{"formula": "BaBe13", "sg": "Fm-3c", "xc": "r2SCAN", "Be–Be nearest-neighbor distance [Å]": 2.17, "dNN(Ba–Be) [Å]": 3.16}
{"formula": "BaCoTeO₅", "sg": "C2/c", "xc": "r²SCAN+U", "effective mass of electrons [m₀]": 0.51}
{"formula": "C₃H₂₀Cl₂N₂O₅Pt", "sg": "P1̄", "xc": "r²SCAN+rVV10", "average atomic basin volume of nitrogen from Bader analysis [Å^3]": 10.1, "average atomic basin volume of hydrogen from Bader analysis [Å^3]": 4.3, "average atomic basin volume of platinum from Bader analysis [Å^3]": 13.3, "average atomic basin volume of carbon from Bader analysis [Å^3]": 9.2, "average atomic basin volume of oxygen from Bader analysis [Å^3]": 18.1, "average atomic basin volume of chlorine from Bader analysis [Å^3]": 30.7}
{"formula": "Sr-Pt-Sn compound SrPtSn", "sg": "C2/m", "xc": "r2SCAN", "hyperbolic bandwidth [eV]": 0.00, "average interband ε₂ between 800 and 2500 nm": 26}